band alignment in G0W0 (on r2SCAN's bands) predicts that a (10-11)-oriented hexagonal Al2(CO3)3 surface (space group #176) has an ionisation potential of the most stable crystal face from one-shot GW of 10.37 eV and a depth of the G0W0 conduction band minimum below the vacuum level at the most stable surface of 0.74 eV.
r²SCAN gives a (100)-oriented cubic Ti3TaN4 surface (space group #221) (remark: on the TiTaN2 side of (100), O next to Ta, H to N and Ta) a r2SCAN H2O* dissociation barrier of 0.32 eV and a r2SCAN transition-state energy for H2O dissociation of -0.38 eV.
r²SCAN predicts that orthorhombic V2W2O11 (space group #55) has a rigidity modulus of 26 GPa and an elastic modulus of 62 GPa.
DD-r2SCANH with spin-orbit coupling predicts that monoclinic CaY2ZrS6 (space group #12) has a calculated bandgap energy of 3.0 eV.
r²SCAN gives monoclinic Ir19Al16Si26 (space group #5) a magnetization M of 0.0 μB/atom.
r²SCAN gives the (211) surface of HoPd2Pb (space group Fm-3m) a surface formation energy of 1.2 J m⁻².
r²SCAN predicts that trigonal Ti3Pd2AuBN2 (space group #156) has a cell volume per atom of 12 Å³/atom.
r2SCAN+rVV10 predicts that orthorhombic CaSi2O5 (space group #62) has a rigidity modulus of 39 GPa and an elastic modulus of 98 GPa.
r2SCAN+rVV10 gives the (10-11) surface of NaBiTe2 (space group R-3m) a surface formation energy of 0.5 J m⁻².
r²SCAN predicts that trigonal Ti2PtB3 (space group #164) has a rigidity modulus of 153 GPa and an elastic modulus of 376 GPa.
r2SCAN+rVV10 gives orthorhombic Hf6Ga3Ge6SiTe2 (space group #44) a cell volume per atom of 19 Å³/atom.
RPBE gives a (110)-oriented tetragonal Sc5Ge2S3 surface (space group #139) a RPBE molecular adsorption energy of H2 of -0.07 eV.
r²SCAN gives cubic TaCo6Be (space group #225) a max. atomic moment of 1.40 μB, a saturation magnetization of 0.92 T, an absolute value of the spin polarization at EF of 81 % and an energy by which FM order is favored over the best competing order of 72 meV per magnetic atom.
r²SCAN predicts that a (001)-oriented tetragonal Ni4Co4Ga3O16 surface (space group #115) (slab: large) has an OH adsorption energy (r2SCAN) of 0.53 eV, an OOH adsorption energy (r2SCAN) of 3.30 eV and a ΔEad(OH) − ΔEad(OOH) from DFT with r²SCAN of -2.77 eV.
derived from the study of a defect (r2SCAN, against HSE06's band edges), and from the study of self-trapping (r2SCAN, with the carrier's self-interaction removed) predicts that scheelite CaWO4 has a hole-to-proton replacement energy of -1.39 eV.
r²SCAN gives cubic Ti6Sn2N (space group #225) a rigidity modulus of 39 GPa and an elastic modulus of 106 GPa.
r²SCAN gives monoclinic Fe3Pd8 (space group #12) a B0 of 184 GPa.
r²SCAN predicts that a (001)-oriented monoclinic Nb24As17S10 surface (space group #8) (remark: on the second side of (001), nearest to As and S) has a r2SCAN activation energy for H2 dissociation from the gas phase of 1.39 eV, a r2SCAN transition-state energy for H2 dissociation of 1.39 eV and an energy of dissociatively adsorbed H2 with adjacent fragments, using the r²SCAN functional of 0.62 eV.
r²SCAN gives HfTa2C3 (space group Cmcm) a B0 of 306 GPa.
band alignment (HSE06, as a correction to r2SCAN+rVV10) predicts that a (001)-oriented monoclinic W5Mo3Se8S16 surface (space group #5) (against: water) (remark: the crystal distorts in a learned potential) has a HER driving force of conduction-band electrons at pH 7 from HSE06 of 0.22 eV, a HSE06 driving force for water oxidation at pH 7 of 0.33 eV and a limiting overpotential available for splitting neutral water on the most stable crystal face at the HSE06 level of 0.22 eV.
r²SCAN predicts that orthorhombic NaDyTi2O6 (space group #31) has a density ρ of 5.72 g cm⁻³ and a decomposition energy ΔEd (compound minus competing phases) of 28 meV per atom.
r²SCAN predicts that rhombohedral Ba2La5As3S4 (space group #160) has a cell volume per atom of 29 Å³/atom.
r2SCAN+D4 predicts that Y2GeTe4 (space group R-3m) (element: Te) has an E_f(V_Te) at the surface of 3.62 eV.
r²SCAN predicts that tetragonal WSi (space group #129) has a magnetization M of 0.0 μB/atom.